Simulation summary

Within HSE, a neutral Sn-on-Ca antisite in Ca6Sn2O [P-3m1] (27-atom cell) is found to have a calculated widest DOS gap near the Fermi level EF of 0.271 eV and a calculated energy separation between the highest filled and lowest empty states of 0.271 eV.

A Bi_{Cd} center (site 3 of 4) in Zn2Cd4Se3Te3 [P3m1, #156] (1 out of 12) was studied in GGA-PBEsol, where its calculated widest DOS gap near the Fermi level EF equals 0.535 eV and its calculated energy separation between the highest filled and lowest empty states equals 0.000 eV.

Within DD-r2SCANH, CsSnGaF6 [P1] is found to have a calculated widest DOS gap near the Fermi level EF of 7.791 eV and a calculated energy separation between the highest filled and lowest empty states of 7.791 eV.

Within BLYP, a Hg_{Na} center in NaCsSe [P4/nmm, #129] (1 out of 8) is found to have a calculated widest DOS gap near the Fermi level EF of 1.052 eV and a calculated energy separation between the highest filled and lowest empty states of 0.000 eV.

Al4SnO7 [Pmn21, #31] was studied in ωB97X, where its calculated widest DOS gap near the Fermi level EF equals 9.376 eV and its calculated energy separation between the highest filled and lowest empty states equals 9.376 eV.

Within HSE, InHgCuTe3 [Cm, #8] is found to have a calculated widest DOS gap near the Fermi level EF of 0.494 eV and a calculated energy separation between the highest filled and lowest empty states of 0.494 eV.

Tl2ScYTe4 [P2/m, #10] was studied in HSE, where its calculated widest DOS gap near the Fermi level EF equals 0.801 eV and its calculated energy separation between the highest filled and lowest empty states equals 0.801 eV.

N substituting for O in Ni3Sb4O6F6 [I-43m] (1 in 12) was studied in r²SCAN (remark: not the ground state; doubtful), where its calculated widest DOS gap near the Fermi level EF equals 0.660 eV.

A Fe_{Ni} center in NiCo2Rb2S4 [Fmmm, #69] (1 out of 4) was studied in r2SCANh (remark: doubtful: the cells may be in different spin or electronic states, so their differences needn't come from the stated change), where its calculated widest DOS gap near the Fermi level EF equals 1.465 eV, its calculated energy separation between the highest filled and lowest empty states equals 1.465 eV and its largest local spin magnetic moment μ_spin equals 2.134 μ_B.

Within HSE, a V_{O}[0] center (4-fold site) in ReIn6O12 [R-3, #148] (supercell of 38 atoms) (remark: doubtful) is found to have a calculated widest DOS gap near the Fermi level EF of 1.579 eV.

A F_{Cl} center in Cu2Te2O5Cl2 [P-4, #81] (1 out of 8) was studied in r²SCAN (remark: not the ground state), where its calculated widest DOS gap near the Fermi level EF equals 1.127 eV and its calculated energy separation between the highest filled and lowest empty states equals 1.127 eV.

In the lab, undoped TlSbSe2 (monoclinic, P21) shows a band gap of 0.82 eV (single crystal). P substituting for Se (site 1 of 8) in TlSbSe2 [P1] (1 in 16) was studied in HSE, where its calculated widest DOS gap near the Fermi level EF equals 0.700 eV and its calculated energy separation between the highest filled and lowest empty states equals 0.000 eV.

Se substituting for As in AlB3P3As [Pm] (1 in 8) was studied in HSE, where its calculated widest DOS gap near the Fermi level EF equals 0.863 eV and its calculated energy separation between the highest filled and lowest empty states equals 0.000 eV.

A S_{Te} center in InCuSiTe4 [I-4, #82] (1 out of 20) was studied in B3PW91, where its calculated widest DOS gap near the Fermi level EF equals 2.209 eV and its calculated energy separation between the highest filled and lowest empty states equals 2.209 eV.

Experimentally, undoped In2S3 (β, I41/amd) has a band gap of 2.1 eV (indirect). Within HSE, Cr substituting for In in In2S3 [R-3c] (1 in 12) is found to have a calculated widest DOS gap near the Fermi level EF of 1.714 eV, a calculated energy separation between the highest filled and lowest empty states of 1.714 eV, a net μ_spin per cell of 3 μ_B and a largest local spin magnetic moment μ_spin of 3.063 μ_B.

A P_{i}[0] center in VRbP2S7 [C2, #5] (supercell of 33 atoms) was studied in GGA-PBEsol (remark: doubtful), where its calculated widest DOS gap near the Fermi level EF equals 0.217 eV.